| Compound | Case | Functional | Remark | Result |
|---|---|---|---|---|
| α-cristobalite SiO2(101) with a single-silanol surface concentration of 4.9 × 10¹⁴ cm⁻² | reaction O-Zr(NEtMe)3* + H → O-Zr(NEtMe)2(NMeCHMe)* + H2 (hydrogen abstraction by a radical; following O-H* + Zr(NEtMe)4 → O-Zr(NEtMe)3* + HNEtMe; the grafted Zr is bonded to one O and one OH of the surface), in-plane supercell area of 1.63 nm² | rev-vdW-DF2//r²SCAN+rVV10 | not checked against measurements; no other adsorption site was searched | E_ads before reaction (negative = bound) -0.18 eV |
| 2×1 reconstructed (001) surface of 3C-SiC covered with H | reaction NH3(g) + H* → NH2* + H2(g) (exchange with a surface group; the two bonds swap partners) at a surface Si atom, A = 1.52 nm² per surface cell | rev-vdW-DF2//r²SCAN+rVV10 | not checked against measurements | reactant adsorption energy (negative if bound) -0.20 eV; energy change on going from the separated reactants to the separated products -0.32 eV; reaction energy excluding product desorption (separated reactants to adsorbed products) -0.37 eV; energy of desorption of the gaseous product 0.05 eV |
| clean Ge(001)-2×1 | reaction NH3(g) → NH2* + H* (dissociative adsorption; NH2 goes to the Ge atom and H to the Sn atom) at neighbouring atoms of two dimers in one row (bare Ge and bare Sn), 2.56 nm² cell | rev-vdW-DF2//r²SCAN+rVV10 | not checked against measurements | reactant adsorption energy (negative if bound) -0.99 eV; energy of the product relative to the separated reactants -0.09 eV |
| hydroxylated α-Al2O3(0001) surface bearing 15.3 bridging OH per nm² | reaction O-H* + Pt(MeCp)Me3 → O-Pt(MeCp)Me2* + CH4 (first ligand exchange), in-plane supercell area of 1.37 nm² | r²SCAN+rVV10 | not checked against measurements | E_ads before reaction (negative = bound) -0.78 eV; final-state energy with the by-product desorbed, referenced to the isolated reactants -0.33 eV; ΔE_rxn (separated reactants → separated products, best site found) -0.94 eV; energy change on going from infinitely separated reactants to surface-bound products, before any desorb -0.54 eV; volatile by-product desorption energy 0.21 eV |
| Ge(111) surface with each topmost Ge atom bonded to one H atom | etch step (*Ge)GeH2F + H2O(g) → *GeH + GeH2F(OH)(g) (H2O breaking the last Ge-Ge back bond), simulation cell of 1.25 nm² | r²SCAN+rVV10 | not checked against measurements | E_ads of the reactant (negative if bound) -0.36 eV; ΣE(isolated products) − ΣE(isolated reactants) 0.27 eV; final-state energy relative to the separated reactants (products still adsorbed) 0.10 eV; desorption energy E_des of the volatile product 0.17 eV |
| bare m-ZrO2(001) surface | etch step CH2F2(g) → CH2F (on 1 O and 1 Zr) + F (on 2 Zr), with the surface's Zr-O parted (CH2F2 breaking its C-F bond), surface area of 1.07 nm² per cell | rev-vdW-DF2//r²SCAN+rVV10 | not checked against measurements; the surface is metastable, as it has a lower form | reactant adsorption energy before reaction (negative means binding) -0.59 eV; E(product) − E(separated reactants) -3.02 eV |
| Si(100)-(2×1) fully covered by NH2–Si–Si–H dimers, all oriented the same way within the row | etch step (*Si)2(*SiH)Si(NH2) + HCl(g) → (*Si)2SiCl(NH2) + *SiH2 (HCl breaking the Si-Si dimer bond), simulation cell of 1.18 nm² | HSE06-D3(BJ)//r²SCAN+rVV10 with a ωB97M-V cluster correction | not checked against measurements; a proton is already shared or passed in the adsorbed state | E_ads of the reactant (negative if bound) -0.88 eV |
| hydroxylated anatase TiO2(001), with 4.7 terminal OH per nm² | reaction OH* + H2O2 → OOH* + H2O (surface group's replacement), 1.28 nm² cell | RPBE//r²SCAN+rVV10 | not checked against measurements | reactant adsorption energy (negative if bound) -0.32 eV; energy change on going from the separated reactants to the separated products 0.16 eV; reaction energy ΔE, separated reactants → separated products, at the most favorable site found -0.05 eV; reaction energy excluding product desorption (separated reactants to adsorbed products) 0.39 eV; energy of desorption of the gaseous product -0.23 eV |
| amorphous Si2N2O surface bearing 1.7 NH2 groups, 3.4 OH groups and 3.4 NH groups per square nanometer | etch step (*O)Si(OH)3 + H2O(g) → *OH + Si(OH)4(g) (H2O breaking the last Si-O back bond, with a neighbouring group of the surface as the proton's relay; once the site has reacted with 2 H2O), at the Si atom initially coordinated to four O atoms at 1.62, 1.62, 1.63 and 1.63 Å, breaking the 1.62 Å bond, 1.18 nm² supercell | rev-vdW-DF2//r²SCAN+rVV10 | not checked against measurements; one patch of a glass that a learned potential made; one site of one small amorphous model; the surface is metastable, as it has a lower form | E_ads of the reactant (negative if bound) -0.47 eV; reaction energy ΔE at the most favourable site found (isolated reactants to isolated products) 0.83 eV |
| unpassivated RuO2(110) surface | reaction NH3 → NH2* + H* (dissociative adsorption), A = 1.18 nm² per surface cell | RPBE//r²SCAN+rVV10 | not checked against measurements; its electronic state is in doubt; r2SCAN+rVV10's magnetism here may be an artefact | reactant adsorption energy (negative if bound) -1.17 eV; energy of the product relative to the separated reactants -0.58 eV |
| β-ZrF4(100) with one ZrF4 adunit | ligand transfer F* + SnCl4 → Cl* + SnFCl3, which hands Cl to the added Zr atom (originally bonded to 6 F), surface area of 1.54 nm² per cell | RPBE//r²SCAN+rVV10 | not checked against measurements | reactant adsorption energy before reaction (negative means binding) 1.31 eV; energy change of reaction, separated reactants to products after desorption 0.67 eV; E(adsorbed products) − E(separated reactants) 0.93 eV; ΔE_des of the gaseous product -0.25 eV |
| H-covered 2×2 GaN(0001) with adsorbed N adatoms | reaction Ga(CH3)3(g) + H* → Ga(CH3)2* + CH4(g) (exchange with a surface group; the molecule's C atom bonds to the surface group's H atom, and the rest of the molecule stays on the surface) at a surface N adatom, A = 1.05 nm² per surface cell | HSE06-D3(BJ)//r²SCAN+rVV10 | not checked against measurements | reactant adsorption energy (negative if bound) -0.74 eV |
| β-Si3N4(0001) surface with 6.0 Si-H and 6.0 NH groups per nm² | etch step (*N)2(*NH)SiH + HF(g) → (*N)2(*NH)SiF + H2(g) (HF replacing H), simulation cell of 1.50 nm² | HSE06-D3(BJ)//r²SCAN+rVV10 with a CCSD(T) cluster correction | not checked against measurements | E_ads of the reactant (negative if bound) -0.43 eV; ΣE(isolated products) − ΣE(isolated reactants) -1.52 eV; final-state energy relative to the separated reactants (products still adsorbed) -1.60 eV; desorption energy E_des of the volatile product 0.08 eV |
| AlN(10-10), with one OH on each top Al and one H on each top N | reaction O-H* + Ti(NMe2)4 → O-Ti(NMe2)3* + HNMe2 (first ligand exchange), 0.93 nm² cell | ωB97M-V//r²SCAN+rVV10 | not checked against measurements | reactant adsorption energy (negative if bound) -1.05 eV |
| hydroxylated MgO(111) with 13.1 bridging OH groups nm⁻² | reaction O-H* + TiCl4 → O-TiCl3* + HCl (first ligand exchange), A = 0.91 nm² per surface cell | rev-vdW-DF2//r²SCAN+rVV10 | not checked against measurements | reactant adsorption energy (negative if bound) -1.17 eV; energy change on going from the separated reactants to the separated products -1.48 eV; reaction energy excluding product desorption (separated reactants to adsorbed products) -1.90 eV; energy of desorption of the gaseous product 0.43 eV |
| bare m-HfO2(001) surface | etch step COF2(g) → COF (on 1 Hf and 1 O) + F (on 2 Hf), with the surface's Hf-O formed, and Hf-O parted (COF2 breaking its C-F bond), surface area of 1.06 nm² per cell | ωB97M-V//r²SCAN+rVV10 | not checked against measurements; the surface is metastable, as it has a lower form | reactant adsorption energy before reaction (negative means binding) -0.92 eV; E(product) − E(separated reactants) -3.70 eV |
| Si0.5Ge0.5(100) surface with every dimer capped by OH at Si and H at Ge, on alternating sides of the row | reaction O-H* + WF6 → O-WF5* + HF (first ligand exchange), A = 1.22 nm² per surface cell | RPBE//r²SCAN+rVV10 | not checked against measurements; one random arrangement of the alloy | reactant adsorption energy (negative if bound) 0.69 eV; energy change on going from the separated reactants to the separated products -0.05 eV; reaction energy excluding product desorption (separated reactants to adsorbed products) -0.19 eV; energy of desorption of the gaseous product 0.14 eV |
| non-crystalline InGaZnO4 bearing 6.9 surface OH groups per nm² | reaction O-H* + SiMe3(NHSiMe3) → O-SiMe3* + SiMe3(NH2) (first ligand exchange), in-plane supercell area of 1.16 nm² | r²SCAN+rVV10 | not checked against measurements; one patch of a glass that a learned potential made | E_ads before reaction (negative = bound) -1.37 eV; final-state energy with the by-product desorbed, referenced to the isolated reactants -0.75 eV; ΔE_rxn (separated reactants → separated products, best site found) -0.89 eV; energy change on going from infinitely separated reactants to surface-bound products, before any desorb -2.02 eV; volatile by-product desorption energy 1.27 eV |
| H-covered 2×2 InN(0001) with adsorbed N adatoms | reaction Ga(CH3)3(g) + H* → Ga(CH3)2* + CH4(g) (exchange with a surface group; the molecule's C atom bonds to the surface group's H atom, and the rest of the molecule stays on the surface) at a surface N adatom, A = 1.30 nm² per surface cell | HSE06-D3(BJ)//r²SCAN+rVV10 | not checked against measurements | reactant adsorption energy (negative if bound) -0.94 eV; energy change on going from the separated reactants to the separated products -0.98 eV; reaction energy excluding product desorption (separated reactants to adsorbed products) -1.26 eV; energy of desorption of the gaseous product 0.28 eV |
| hydroxylated wurtzite ZnO(0001) surface with a bridging OH density of 5.6 nm⁻² | reaction O-SnMe3* + H2O → O-SnMe2(OH)* + CH4 (co-reactant's ligand exchange; following O-H* + SnMe4 → O-SnMe3* + CH4; the grafted Sn is bonded to one O of the surface), A = 1.08 nm² per surface cell | rev-vdW-DF2//r²SCAN+rVV10 | not checked against measurements; the polar slab has an unscreened field | reactant adsorption energy (negative if bound) -1.20 eV; energy change on going from the separated reactants to the separated products -1.17 eV; reaction energy ΔE, separated reactants → separated products, at the most favorable site found -1.24 eV; reaction energy excluding product desorption (separated reactants to adsorbed products) -1.29 eV; energy of desorption of the gaseous product 0.12 eV |
| clean GaAs (111)B substrate with the (2×2) surface structure | reaction HCl(g) → Cl* + H* (dissociative adsorption) at two atoms of one trimer (bare As and bare As), A = 1.66 nm² per surface cell | RPBE//r²SCAN+rVV10 | not checked against measurements | reactant adsorption energy (negative if bound) -0.07 eV; energy of the product relative to the separated reactants 1.21 eV; E_rxn at the most stable site found (product vs. separated reactants) 1.22 eV |
| hydroxylated (111) surface of bixbyite-type In2O3, bearing 3.4 bridging OH groups per square nanometre | reaction OH* + EtOH → OEt* + H2O (surface group's replacement), A = 1.78 nm² per surface cell | ωB97M-V//r²SCAN+rVV10 | not checked against measurements | reactant adsorption energy (negative if bound) -1.24 eV; energy change on going from the separated reactants to the separated products -0.15 eV; reaction energy excluding product desorption (separated reactants to adsorbed products) -0.91 eV; energy of desorption of the gaseous product 0.76 eV |
| clean AlAs(001)-c(4×4)β | reaction SiH4(g) → SiH3* + H* (dissociative adsorption) at the two atoms of one dimer (bare As and bare As), the dimer is the middle one of its block, 1.28 nm² cell | RPBE//r²SCAN+rVV10 | not checked against measurements | E_ads before reaction (negative = bound) 0.16 eV |
| OH-terminated β-Ga2O3(010) with 5.8 terminal OH/nm² plus 5.8 bridging OH/nm² | reaction O-H* + Ga(NEt2)3 → O-Ga(NEt2)2* + HNEt2 (first ligand exchange), A = 1.37 nm² per surface cell | RPBE//r²SCAN+rVV10 | not checked against measurements | reactant adsorption energy (negative if bound) 0.61 eV; reaction energy ΔE, separated reactants → separated products, at the most favorable site found -0.54 eV; reaction energy excluding product desorption (separated reactants to adsorbed products) 0.81 eV |
| H-terminated diamond(111) with a single H on every uppermost C atom | etch step (*C)3CH + NF2(g) → (*C)3C• + NHF2(g) (NF2• taking H), simulation cell of 0.88 nm² | RPBE//r²SCAN+rVV10 | not checked against measurements; a state is metallic, and so sensitive to the k-mesh | E_ads of the reactant (negative if bound) 0.02 eV |
| otherwise unpassivated GaSb(110) surface | reaction AsH2C(CH3)3(g) + Cl* → AsHC(CH3)3* + HCl(g) (exchange with a surface group; the molecule's H atom bonds to the surface group's Cl atom, and the rest of the molecule stays on the surface) at a surface Ga atom, neighbouring Sb capped by H, 1.58 nm² simulation cell | ωB97M-V//r²SCAN+rVV10 | not checked against measurements | reactant adsorption energy (negative if bound) -1.27 eV; energy change on going from the separated reactants to the separated products 0.43 eV; reaction energy excluding product desorption (separated reactants to adsorbed products) -0.03 eV; energy of desorption of the gaseous product 0.46 eV |
| hydroxylated rutile SnO2(110) with 4.7 terminal OH and 4.7 μ-OH per nm² | reaction O-H* + Sn(iPr)(NMe2)3 → O-Sn(iPr)(NMe2)2* + HNMe2 (first ligand exchange), A = 1.29 nm² per surface cell | RPBE//r²SCAN+rVV10 | not checked against measurements; sensitive to the slab's thickness | reactant adsorption energy (negative if bound) 0.58 eV; reaction energy ΔE, separated reactants → separated products, at the most favorable site found -0.11 eV |
| bare InAs(110) | reaction N2H4 → NHNH2* + H* (dissociative adsorption), 1.57 nm² cell | r²SCAN+rVV10 | not checked against measurements | reactant adsorption energy (negative if bound) -1.26 eV; energy of the product relative to the separated reactants 0.48 eV; E_rxn at the most stable site found (product vs. separated reactants) -0.37 eV |
| adsorbate-free AlSb(110) | reaction Si2H6(g) → SiH3* + SiH3* (dissociative adsorption; SiH3 goes to the Sb atom and SiH3 to the Al atom) at two bonded surface atoms (bare Al and bare Sb), A = 1.61 nm² per surface cell | HSE06-D3(BJ)//r²SCAN+rVV10 | not checked against measurements | reactant adsorption energy (negative if bound) -0.92 eV; energy of the product relative to the separated reactants -1.17 eV |